First-principles data

Fe2CoPdNi4 [C2/m] was studied in DFT (PBE), where its density of states within about 0.2 eV of the Fermi energy equals 0.753 states/eV per atom, its spin polarization ratio near the Fermi energy equals -59.40 % and its highest spin magnetic moment among all atomic sites equals 2.907 μB.
In2PI [P-6m2] was studied in rev-vdW-DF2, where its heat of formation equals -0.13 eV per atom.
Within PBE+D3(BJ), Ag₂ZnPbS₄ [I4̄2m] (under biaxial strain of +2.4% in the (100) plane) (remark: doubtful) is found to have a density of states within about 0.2 eV of the Fermi energy of 0.216 states/eV per atom.
MgSb2O5 [Cmcm] was studied in DFT (PBEsol), where its heat of formation equals -1.67 eV per atom.
Within PET-MAD-S 1.6 (machine-learned potential), SiGe5P8 [Pm] (at 4 GPa) is found to have a mean atomic volume of 21.4 Å3/atom.
InY6Li [P-6m2] was studied in DFT (PBE), where its frequency of the lowest Γ-point optical mode (negative values denote imaginary frequencies) equals -51.11 1/cm.
Within PET-MAD-S 1.6 (machine-learned potential), HfZrSi₂O₈ [I4̄m2] (+2.4% strain applied along the [100] axis) is found to have a mean atomic volume of 11.0 Å3/atom.
Within LAK, orthorhombic AgF₂ is found to have a density of states within about 0.4 eV of the Fermi energy of 0.517 states/eV per atom.
FeCo₉ [P6̄m2] (at a pressure of 3 GPa) was studied in DFT (PBE), where its lattice parameter along the a axis equals 2.478 Å, its lattice constant c equals 20.20 Å, its density equals 9.067 g/cm^3, its average nearest-neighbor distance ⟨d_NN⟩ equals 2.460 Å, its shortest Co–neighbor distance in the first coordination shell equals 2.454 Å and its maximum distance from Co to its first-shell neighbors equals 2.534 Å.
Within MACE-MPA-0 (machine-learned potential), CuIO3 [P63] (remark: doubtful: it relaxed to a cell whose proportions differ from the given one's by over 8%) is found to have a frequency of the lowest Γ-point optical mode (negative values denote imaginary frequencies) of 64.84 1/cm.
Hg₆Sn₂Se₇Te [Pm] was studied in DFT (LDA), where its density of states within about 0.4 eV of the Fermi energy equals 0.255 states/eV per atom.
BiSbTe₃ [P3m1] (at a pressure of 2 GPa) was studied in r2SCAN+D3(BJ), where its lattice parameter along the a axis equals 4.287 Å, its lattice constant c equals 30.16 Å, its density equals 7.403 g/cm^3, its average nearest-neighbor distance ⟨d_NN⟩ equals 3.040 Å, its shortest Sb–neighbor distance in the first coordination shell equals 2.987 Å and its maximum distance from Sb to its first-shell neighbors equals 3.138 Å.
Within DFT (PBEsol), CuPt-ordered In₂AsSb is found to have a mean atomic volume of 31.4 Å3/atom.
Within HSE06@PBE, InGaPAs [Pm] is found to have a calculated minimum vertical band gap of 1.187 eV.
Within DFT (PBEsol), Li₃Ga [Fm3̄m] is found to have a density of 2.422 g/cm^3.
Within DFT (r2SCAN), ZnSnN2 [R3m] (-1% biaxial strain in the (0001) plane) is found to have a mean atomic volume of 13.4 Å3/atom.